Simulation summary

- Co1 Pt1 Sc1 Zr1 (space group F-43m, cubic): r2SCAN states at Fermi level with spin-orbit coupling 0.51 per eV per atom, cohesive energy with spin-orbit coupling 5.59 eV/atom
- Ac1 Al2 Ge1 Pt1 (space group I4mm, tetragonal): r2SCAN interband ε2 (3 eV) 15, interband ε2 (5 eV) 9.2
- ScIr2SiB (space group I4mm): r2SCAN bulk modulus 220 GPa
- Al3 La1 Ni2 (space group Cmcm, orthorhombic): r2SCAN electrons per atom (filled shells, Al 3p) 2.3, band centre from the Fermi level (filled shells, Al 3p) -3.22 eV
- Rb3 Se8 Ti1 Y3 (space group R-3m, rhombohedral): r²SCAN+SOC valence spin splitting 0.00 meV, valence spin splitting coefficient α 0.00 eV Å, conduction spin splitting 0.00 meV, conduction spin splitting coefficient α 0.00 eV Å
- Co1 Ge2 Y2 (space group C2/m, monoclinic): r2SCAN plasma frequency 2.17 eV, rms Fermi velocity 2.50 ×10⁵ m/s, resistivity times mean free path 32.4 ×10⁻¹⁶ Ω m², lowest plasma frequency 1.58 eV, highest plasma frequency 2.51 eV, resistivity times mean free path along best axis 25.6 ×10⁻¹⁶ Ω m²
- Ba1 Cu2 Te2 (space group I4/mmm, tetragonal): r²SCAN+rVV10 mean Bader basin volume (Ba) 27.7 Å³, mean Bader basin volume (Cu) 15.2 Å³, mean Bader basin volume (Te) 34.4 Å³
- C38H34N6 (space group P-1, triclinic): r²SCAN+rVV10 mean electron mass 1.40 m_e